r2SCAN with a full core hole gives the O atom (of those within 4 Å) whose 1s level changes most at an O vacancy (charge +2) in amorphous Ga2O3 (a-Ga2O3) (remark: such values missed their lab check; a learned potential made the glass; some sites aren't minima in HSE06; some sites include a lasting rearrangement of the glass) a centre of gravity of the oxygen K-edge absorption spectrum over 528–548 eV, with 1 eV broadening and calibration to the measured peak of ZnO, averaged across 39 sites of 538.75 eV, an O K-edge XANES centroid energy (min. of 39 sites, range 528–548 eV, broadening 1 eV, calibrated to the expt. ZnO peak) of 538.31 eV, an O K-edge XANES centroid energy (max. of 39 sites, range 528–548 eV, broadening 1 eV, calibrated to the expt. ZnO peak) of 539.14 eV, a 1-sigma spread of the intensity-weighted mean energy of the O K-edge absorption over 39 sites of 0.22 eV, a spectral center of mass of the oxygen K-edge XAS within 528–548 eV, after 1 eV broadening and alignment to the measured ZnO peak, mean over the 34 oxygen sites 3-fold coordinated by gallium of 538.78 eV and a spectral center of mass of the oxygen K-edge XAS within 528–548 eV, after 1 eV broadening and alignment to the measured ZnO peak, mean over the 3 oxygen sites 4-fold coordinated by gallium of 538.57 eV.

r2SCAN on r2SCAN+rVV10 geometries gives a Cl atom (in Cl2P; bonded to P, and to Ti of the surface; one of 2 alike) of reacted PCl3 (split into Cl2P (on Ti) and Cl (on Ti)) on bare TiN(100) (coverage 0.86 per nm²) (remark: other products may be lower) a Bader effective charge of chlorine in the ground state of -0.57 e, a final-state Bader charge of Cl, including the core-hole charge of -0.02 e, an adsorbate Bader electron gain in the core-hole state (overstates charge transfer) of 0.69 and a full span of initial-state Cl 2p3/2 XPS shifts within the set of like atoms (highest − lowest) of 0.13 eV.

r²SCAN predicts that N at the coincidence interface of Ir(111) with β-Si3N4(0001) (one solute atom per 1.60 nm², matched at 25:3 surface cells, rotated by 30°, Si3N4 strained by 3.2% and 3.2%) (remark: not checked against measurements; an idealized interface, with no sites tried inside the Si3N4; may include a gain of the host's own; the fracture surfaces are metastable; includes a transfer of charge that parted faces wouldn't have) has an E_seg^FS, interstitial solute from bulk Ir to the Si3N4 fracture surface (negative = bound) of -1.71 eV.

PBEsol with a finer k-mesh on r2SCAN+rVV10 geometries gives the Fe(001)/P4mm-PbTiO3(001)/Fe(001) junction in short circuit (17 cation planes thick, ending in TiO2, bcc Fe strained to fit the film, abrupt single-domain model) (remark: the same calculation in HSE06 missed its lab check; carriers spilled into the film in r2SCAN+rVV10, so barriers and fields reflect a pinned band edge, not the interface; electrons in the film probably pin an interface's barrier) an electron Schottky barrier height with polarization pointing away from the interface of 0.26 eV, an EC − EF at the interface that the polarisation points towards of -0.27 eV, a hole injection barrier at the electrode from which the polarization points away of 1.39 eV and a Schottky barrier for holes ΦBp (P toward the contact) of 1.93 eV.

r2SCAN ΔSCF gives the O atom (of those within 4 Å) whose 1s level changes most at interstitial H (charge -1) in a-In–Ga–Zn–O with cation ratio In:Ga:Zn = 1:2:1 (remark: not checked against measurements; a learned potential made the glass; without the cell's charged background, about 0.2 eV higher per unit of positive charge; most sites include a lasting rearrangement of the glass; most sites probably have a lower form) an avg. ΔBE(O 1s) (3 sites bonded to 1 In + 1 Ga + 1 Zn, vs. mean O BE of the defect-free film) of -0.33 eV.

GGA-PBEsol predicts that the band of the O-H stretch of hydrogen-bonded OH bonded to Ga and In (the lower in wavenumber of 2 such; one mode per cell) at the reacting site before the step O-H* + O-SiH2(NEt2)* → (O)2SiH2* + HNEt2 (earlier: SiH2(NEt2)2 binds at O-H and loses NEt2 as HNEt2) on InGaZnO4 (amorphous, surface OH: 6.9 nm⁻²) (1.2 nm² cell) (remark: not checked against measurements; one small patch, and a learned potential made the glass) has an IIR per cell (E ⊥ surface) of 280 km/mol.

PBEsol on rescaled r2SCAN geometries gives cleavage on the (100) plane of CaO [Fm-3m] (cut between atomic planes 2.40 Å apart, with Ca and O outermost on both sides) (remark: not checked against measurements) a relaxed cleavage energy (sum over both faces, 1×1 cell) of 1.455 J/m², an unrelaxed work of separation (both surfaces combined) of 1.478 J/m² and an ideal cleavage strength (rigid separation, estimated at the opening where the r2SCAN stress peaks) of 12.0 GPa.

r2SCAN+rVV10 predicts that tBuNH2 adsorbed on bare monoclinic ZrO2(-111) (coverage 0.75 per nm², intact) has a q_ads (Bader, net) of 0.07 e and a vacuum level shift upon adsorption of -0.74 eV.